[r2SCAN meta-GGA] SnPb5S5Se (P3m1), biaxially strained by +3.6% in the (0001) plane, cell otherwise fixed (remark: without LO-TO splitting): highest zone-center phonon = 216 cm⁻¹
[PET-OMAD-S (machine-learned potential)] wolframite-type MgWO4 (P2/c) (remark: without LO-TO splitting): highest zone-center phonon = 896 cm⁻¹; vs experimental value: highest zone-centre phonon = 916.8 cm⁻¹ (wolframite, 298 K, highest Raman-active mode, Ag; infrared modes not listed, Raman spectroscopy)
[DFT (PBEsol)] sodium metaborate (I-42d) (remark: without LO-TO splitting): highest zone-center phonon = 966 cm⁻¹
[DFT (PBEsol)] Au2Pd3Zr (Cmmm), (001)-plane biaxial strain: -1% (remark: without LO-TO splitting): highest zone-center phonon = 206 cm⁻¹
[rVV10] fluorite-type strontium chloride (remark: without LO-TO splitting): highest zone-center phonon = 185 cm⁻¹
[SevenNet-0 (machine-learned potential)] SrMgAu2Al2 (P-3m1) (remark: without LO-TO splitting): highest zone-center phonon = 266 cm⁻¹
[PET-MAD-S 1.6 (machine-learned potential)] In6N3PAs2 (P31m), P = 6 GPa (remark: without LO-TO splitting): highest zone-center phonon = 542 cm⁻¹
[r2SCAN meta-GGA] PbZrO4 (I41md) (remark: without LO-TO splitting): highest zone-center phonon = 730 cm⁻¹
[r2SCAN meta-GGA] ordered SnPbS1.5Se0.5 (Cm) (remark: without LO-TO splitting): highest zone-center phonon = 221 cm⁻¹
[HISS] CrSn4 (Im-3m), on the lattice of CrAl4 (remark: without LO-TO splitting): highest zone-center phonon = 462 cm⁻¹
[DFT (PBEsol)] ordered MgS0.5Te0.5 (P3m1), P = 4 GPa (remark: without LO-TO splitting): highest zone-center phonon = 380 cm⁻¹
[r2SCAN meta-GGA] NbBiBa2O6 (C2/m), under uniaxial strain of +1.6% in the [001] direction, other dimensions fixed (remark: without LO-TO splitting): highest zone-center phonon = 736 cm⁻¹
[SevenNet-l3i5 (machine-learned potential)] WSiC2 (P63mc) (remark: without LO-TO splitting): highest zone-center phonon = 857 cm⁻¹
[DFT (PBEsol)] K3ScCl6 (R-3), +2.4% uniaxial strain along [0001] (remark: without LO-TO splitting): highest zone-center phonon = 283 cm⁻¹
[SevenNet-l3i5 (machine-learned potential)] WTa2Ge6 (C222) (remark: without LO-TO splitting): highest zone-center phonon = 248 cm⁻¹
[BEEF-vdW] Cu2Ta (P6/mmm) (remark: without LO-TO splitting): highest zone-center phonon = 246 cm⁻¹
[EAM (force field)] Cu2Mo (C2/c) (remark: without LO-TO splitting): highest zone-center phonon = 260 cm⁻¹
[HSE06 hybrid DFT] vanadium dioxide(R) (remark: without LO-TO splitting): highest zone-center phonon = 795 cm⁻¹; vs experimental value: VO2 (low-temperature phase, P21/c): highest zone-centre phonon = 710 cm⁻¹ (infrared-active, E perpendicular to a_m, infrared spectroscopy)
[DFT (PBEsol)] AlGa4TlSb6 (P3m1) (remark: without LO-TO splitting): highest zone-center phonon = 315 cm⁻¹
[r2SCAN meta-GGA] dinickel boride (I4/mcm), +1.2% [001] uniaxial strain (remark: without LO-TO splitting): highest zone-center phonon = 496 cm⁻¹
[PET-MAD-S 1.6 (machine-learned potential)] MgCd3S3Se (P3m1), at 3 GPa (remark: without LO-TO splitting): highest zone-center phonon = 340 cm⁻¹
[r2SCAN+rVV10] Si2Te (Cmcm), P = 2 GPa (remark: without LO-TO splitting): highest zone-center phonon = 511 cm⁻¹
[DFT (PBEsol)] Al2InBAs4 (Amm2) (remark: without LO-TO splitting): highest zone-center phonon = 525 cm⁻¹
[DFT (PBEsol)] Y2ZnIn (Amm2) (remark: without LO-TO splitting): highest zone-center phonon = 184 cm⁻¹
[DFT (PBEsol)] GaCdSc2 (Fm-3m) (remark: without LO-TO splitting): highest zone-center phonon = 217 cm⁻¹
[PET-OMat-S (machine-learned potential)] ZrRuGa (P-62m) (remark: without LO-TO splitting): highest zone-center phonon = 267 cm⁻¹
[r2SCAN meta-GGA] Au2ZnSiS4 (Pmn21), -3.6% biaxial strain in the (001) plane (remark: without LO-TO splitting): highest zone-center phonon = 525 cm⁻¹
[HISS] BiZn4CsAs2 (P4/mmm), -1% [001] uniaxial strain (remark: without LO-TO splitting): highest zone-center phonon = 224 cm⁻¹
[r2SCAN meta-GGA] K4SeSO6 (P3m1), biaxially strained by -3% in the (0001) plane, cell otherwise fixed (remark: without LO-TO splitting): highest zone-center phonon = 984 cm⁻¹
[DFT (PBEsol)] AgSrO2 (P4/mmm), -0.8% [001] uniaxial strain (remark: without LO-TO splitting): highest zone-center phonon = 562 cm⁻¹
[r2SCAN meta-GGA] Mn2FePt9 (P-3m1) (remark: without LO-TO splitting): highest zone-center phonon = 209 cm⁻¹
[SevenNet-l3i5 (machine-learned potential)] SnCuCa (P4/nmm) (remark: without LO-TO splitting): highest zone-center phonon = 157 cm⁻¹